When intermetallic CrRu2Co (P4/mmm) is calculated with PBEsol+DMFT, the highest long-lived on-site d-electron moment in the paramagnetic (PM) phase is 0.602 Bohr magnetons and the largest instantaneous d-shell moment m_inst is 2.193 Bohr magnetons.
When a boron atom occupying a gallium lattice site (site 1 of 2) in indium gallium aluminum nitride (In2Ga2Al3N7) (R3m) (1 in 6) is calculated with r²SCAN, the unit-cell parameter a is 3.204 Å, the c-axis lattice parameter is 55.65 Å, the average bond length at the dopant site (4 nearest neighbors) is 1.672 Å and the lattice volume change on a per-atom basis is -2.661 %.
We ran PET-OMat-S (machine-learned potential) on intermetallic Ti4Mo (I4/m) and found that its formation energy per atom is -0.04 eV/atom.
We ran GGA-PBEsol on a vanadium atom occupying a chromium lattice site in scheelite-type SrCrO4 (1 in 4) and found that its substitution energy is 0.19 eV.
We ran HSE12s on the (100) face of manganese silver sulfide (MnAg3S4) (I-42m) (14.0 Å film) and found that its computed energy band gap is 0.00 eV.
When a sulfur atom occupying a nitrogen lattice site (site 4 of 6) in AlB2N3 (Pm) (1 in 36) is calculated with GGA-PBEsol (remark: doubtful: the cell isn't fully relaxed), the substitution energy is 4.15 eV.
We ran GGA-PBEsol on intermetallic Mg2Ga (P31c) and found that its unit-cell parameter a is 7.753 Å and its c-axis lattice parameter is 6.791 Å.
When KNaTaNbO6 (Pmmm) is calculated with r²SCAN (remark: doubtful: the cell and its end members may not have kept one structure), the formation energy referenced to the P4/mmm phases of KNaNb2O6 and KNaTa2O6 is 0.281 meV per atom.